Computed values

[r²SCAN+rVV10] amorphous HfO2 with 6.7 OH per nm², reaction MoO2Cl2 → MoO2Cl* + Cl* at a full inhibitor layer of butylphosphonic acid (bound by BuPO3H2 + OH* → PC4H10O3* + H2O; 3.3 per nm²), 1.19 nm² cell (remark: an unconfirmed saddle; one patch of a glass that a learned potential made): reacting Mo-O distance at the transition state = 2.34 Å, reacting Cl-Hf distance at the transition state = 3.25 Å, reacting Mo-Cl distance at the transition state = 2.60 Å
[rev-vdW-DF2//r²SCAN+rVV10] non-crystalline Al2O3 with 7.2 surface OH groups per square nanometer, reaction Ru(dmbd)(CO)3 → Ru(dmbd)(CO)2* + CO (Ru(dmbd)(CO)3 = tricarbonyl(2,3-dimethylbutadiene)ruthenium), 1.11 nm² surface unit cell (remark: r2SCAN+rVV10 missed its lab check on barriers; one patch of a glass that a learned potential made; the slab has a lower form): activation barrier (from the adsorbed state) = 1.63 eV, transition-state energy (relative to the separated reactants) = 0.78 eV
[LAK on r²SCAN geometries] amorphous InGaZnO4 quenched at 270 K/ps, O atom (bonded to 3 Ga; 2.79 Å from the defect) at an O vacancy holding one H (charge -1; as H on metal; the missing O was bonded to 1 In, 1 Ga and 2 Zn; nearest metals Ga at 1.9 Å, Zn at 2.4 Å, Zn at 2.5 Å, In at 2.9 Å and Ga at 3.4 Å) (remark: such values missed their lab check; a learned potential made the glass; it may ionize in a larger cell; metals trap two of the electrons, and in HSE06 such forms are almost never as stable as charge +1): quadrupole coupling C_Q of ¹⁷O = 4.80 MHz
[rev-vdW-DF2//r²SCAN+rVV10] hydroxyl-covered wurtzite ZnO(0001) (bridging OH coverage 5.6 nm⁻²), reaction O-H* + RuO4 → O-RuO3(OH)*, 1.08 nm² surface unit cell (remark: not checked against measurements; other bonds change too; the polar slab has an unscreened field): reaction energy (from the separated reactants to the adsorbed products, with the surface annealed) = -0.82 eV
[detailed balance with unit sticking on r²SCAN+rVV10//rev-vdW-DF2] BHCl2/Cu(111) (remark: the same calculation in rev-vdW-DF2 missed its lab check on binding energies): log10 of the desorption rate constant in s⁻¹ (200 °C) = 5.6, log10 of the desorption rate constant in s⁻¹ (300 °C) = 7.4, log10 of the desorption rate constant in s⁻¹ (400 °C) = 8.7
[transition-state theory on r²SCAN+rVV10] bare TiN(100), reaction [C6H5S]* + Ru(tmm)(CO)3 → [C6H5S]Ru(tmm)(CO)2* + CO (Ru(tmm)(CO)3 = tricarbonyl(trimethylenemethane)ruthenium) at a full inhibitor layer of benzenethiol (bound by PhSH → C6H5S* + ½ H2; 2.8 per nm²), 1.78 nm² cell, gas at 10 Pa (remark: not checked against measurements; a higher saddle may lie on the way; a spectator ligand has slipped on or left its metal; an unconfirmed saddle; with estimated vibrations): log10 of the reverse rate constant in s⁻¹ (250 °C) = 4.2, log10 of the reaction probability per collision (250 °C) = -16.0
[PBE0-D3(BJ)] gas-phase reaction Sn(nPr)Cl3 → SnCl3 + nPr: bond dissociation enthalpy at 298 K = 265.3 kJ/mol, reaction entropy at 298 K and 1 bar = 187 J/(mol K)
[PBEsol on r²SCAN+rVV10 geometries] free-standing GeO2 in the rutile structure (P42/mnm, (101) slab, thickness = 4 cation layers), clean surface (remark: not checked against measurements): surface energy (mean of both faces) = 1.6 J/m2, energy relative to the bulk rutile (P42/mnm) phase = 579.2 meV per cation, magnitude of the difference between its faces' vacuum levels = 0.00 eV